Simulation summary

Crystal; Symmetry; System; Theory; Remark; Result
In2Pd; C2/m, #12; -; r2SCAN; -; electronic DOS in a window of about ±0.4 eV centered on the Fermi energy 0.357 states/eV per atom
Al3Cu2Ag3; P3m1, #156; neutral Al antisite on the Cu site (Al_{Cu}) (next to 3 Ag and 9 Cu), 32-atom supercell; WC; -; electronic DOS in a window of about ±0.4 eV centered on the Fermi energy 0.307 states/eV per atom
BiPt12Mg3; P4/mmm, #123; neutral Pt-site vacancy (V_{Pt}) (site 1 of 5), 32-atom supercell; r2SCAN+D3(BJ)+SOC; -; electronic DOS in a window of about ±0.4 eV centered on the Fermi energy 0.660 states/eV per atom
Ag7Cr; Fm-3m, #225; neutral Ag antisite on the Cr site (Ag_{Cr}), 32-atom supercell; r2SCAN+rVV10; -; "electronic DOS in a window of about ±0.4 eV centered on the Fermi energy 0.283 states/eV per atom; spin polarization ratio near the Fermi energy -4.52 %; net μ_spin per cell 13.5 Bohr magnetons; max. atomic spin moment ms 4.153 Bohr magnetons"
A15 SnMo3; Pm-3n, #223; Lu dopant on a Sn site (Lu_{Sn}), 1 in every 8 substituted; r2SCAN; -; electronic DOS in a window of about ±0.4 eV centered on the Fermi energy 0.555 states/eV per atom
V6WGe; Pm-3; -; optPBE-vdW; -; electronic DOS in a window of about ±0.4 eV centered on the Fermi energy 0.954 states/eV per atom
Ni3GeSe4; I-42m; -; HSE12s; doubtful: the cells may be in different spin or electronic states, so their differences needn't come from the stated change; electronic DOS in a window of about ±0.4 eV centered on the Fermi energy 0.575 states/eV per atom
YRuRh2C; Cmmm; -; r2SCAN; -; electronic DOS in a window of about ±0.4 eV centered on the Fermi energy 0.527 states/eV per atom
Ti3AuC; Cmcm; Si substituting for C, 1 in 6; HSE06; -; electronic DOS in a window of about ±0.4 eV centered on the Fermi energy 0.502 states/eV per atom
Al4PtRh3; P4/mmm, #123; neutral Pt antisite on the Al site (Pt_{Al}) (next to 8 Rh), 32-atom supercell; rev-vdW-DF2; -; electronic DOS in a window of about ±0.4 eV centered on the Fermi energy 0.399 states/eV per atom
Sc4Ge3; I-43d, #220; Si dopant on a Ge site (Si_{Ge}), 1 in every 12 substituted; TM; doubtful: the average over energy may be far from the value at the Fermi level itself, and can even change the other way; electronic DOS in a window of about ±0.4 eV centered on the Fermi energy 0.507 states/eV per atom
Cu3Pt4W; C2/m, #12; neutral Cu antisite on the Pt site (Cu_{Pt}), 32-atom supercell; r2SCAN; -; electronic DOS in a window of about ±0.4 eV centered on the Fermi energy 0.519 states/eV per atom
Pt2YMg; Fm-3m, #225; -; PBEsol; -; electronic DOS in a window of about ±0.4 eV centered on the Fermi energy 0.448 states/eV per atom
La6GeAs3S2; P-1, #2; -; LDA; -; electronic DOS in a window of about ±0.4 eV centered on the Fermi energy 0.280 states/eV per atom
TiTa2Ru5Al2; P4/mmm; Fe substituting for Ru (next to 8 Al), 10% Fe; v2-sregTM; -; electronic DOS in a window of about ±0.4 eV centered on the Fermi energy 0.461 states/eV per atom
D022 TaAl3; I4/mmm; Hg substituting for Al (site 1 of 2), 1 in 27; HSE06; -; electronic DOS in a window of about ±0.4 eV centered on the Fermi energy 0.158 states/eV per atom
CrPbCs2Cl6; I4/m, #87; -; r2SCAN; -; "electronic DOS in a window of about ±0.4 eV centered on the Fermi energy 0.209 states/eV per atom; spin polarization ratio near the Fermi energy 100 %; max. atomic spin moment ms 3.684 Bohr magnetons"
HfTa2NbC4; Pmm2; Zr substituting for Ta (site 2 of 2), 1 in 8; r2SCAN; -; electronic DOS in a window of about ±0.4 eV centered on the Fermi energy 0.298 states/eV per atom
PtIr3B8; Fmm2, #42; -; PBEsol; -; "electronic DOS in a window of about ±0.4 eV centered on the Fermi energy 0.301 states/eV per atom; mixing energy relative to IrB2 and PtB2 in the Pmmn structure 8.075 meV/atom"
Ga8Pd4Y; C2/m, #12; neutral Pd-site vacancy (V_{Pd}), 26-atom supercell; rMS-RPBEl; -; electronic DOS in a window of about ±0.4 eV centered on the Fermi energy 0.328 states/eV per atom
Cd2RaSb2; P-3m1, #164; Au dopant on a Cd site (Au_{Cd}), 1 in every 12 substituted; PBEsol; -; electronic DOS in a window of about ±0.4 eV centered on the Fermi energy 0.249 states/eV per atom
In3Ru; Pnma, #62; -; PBEsol; -; electronic DOS in a window of about ±0.4 eV centered on the Fermi energy 0.379 states/eV per atom
Co2IrSc4; R-3m, #166; neutral Ir antisite on the Sc site (Ir_{Sc}) (11-fold site), 28-atom supercell; r2SCAN+rVV10; -; electronic DOS in a window of about ±0.4 eV centered on the Fermi energy 0.611 states/eV per atom
Pt5Se9Te; P3m1; -; r2SCAN; -; electronic DOS in a window of about ±0.4 eV centered on the Fermi energy 0.252 states/eV per atom